{"compound": "hexagonal ordered Ti₃In₀.₅Ga₀.₅", "space_group": "P-6m2", "method": "r2SCAN", "ρ [g cm⁻³]": 5.69, "decomposition energy ΔE_d (compound minus competing phases) [meV/atom]": 24, "cohesive energy [eV per atom]": 4.42, "density of states at the Fermi level [per eV per atom]": 0.45}
{"compound": "tetragonal KSiB₅", "space_group": "P4mm", "method": "DD-r²SCANH", "difference between the lowest direct and fundamental band gaps (E_dir − E_g) in DD-r2SCANH [eV]": 0.00}
{"compound": "Ni6Mo2As2O17", "space_group": "R32", "method": "r²SCAN+U+rVV10", "ρ [g cm⁻³]": 5.35}
{"compound": "tetragonal AgZn₂InTe₄", "space_group": "I-42m", "method": "HSE06+D3", "calculated E_g [eV]": 1.66}
{"compound": "tetragonal MgCd₂ZnTe₄", "space_group": "P-4m2", "method": "r2SCAN", "heat of formation [eV per atom]": -0.68}
{"compound": "tetragonal Ni₂Zn₃", "space_group": "I4/mmm", "method": "r2SCAN", "ρ [g cm⁻³]": 8.60, "decomposition energy ΔE_d (compound minus competing phases) [meV/atom]": 32, "cohesive energy [eV per atom]": 2.95, "density of states at the Fermi level [per eV per atom]": 0.32}
{"compound": "orthorhombic CsTbTeCl₂", "space_group": "Pnma", "method": "r²SCAN+rVV10", "remark": "4f moments left out", "net magnetization [Bohr magnetons per atom]": 0.00}
{"compound": "KCa4Hg2GaC16", "space_group": "P3m1", "method": "r²SCAN+rVV10", "heat of formation [eV per atom]": -0.13}
{"compound": "PbHf(BO3)2", "space_group": "R-3", "method": "DD-RSH-CAM with spin-orbit coupling", "calculated E_g [eV]": 6.31}
{"compound": "tetragonal LaV₂CP₂", "space_group": "P4/mmm", "system": "(001) slab", "method": "r2SCAN", "γ_surf [J m⁻²]": 1.08}
{"compound": "BaTi3O7", "space_group": "C2/c", "method": "HSE06", "calculated E_g [eV]": 4.13}
{"compound": "SnPO4", "space_group": "C2", "method": "r2SCAN", "heat of formation [eV per atom]": -2.10}